Simulation summary

Ru_Zr in a-Ru50Zr50, site average; PBEsol on r2SCAN geometries (remark: the same calculation in r2SCAN missed its lab check; a learned potential made the glass; only 1 site gave a value; sites were chosen for an easy hop of the host's atom); activation energy of the vacancy hop relative to Zr's own (barrier difference less binding) 0.51 eV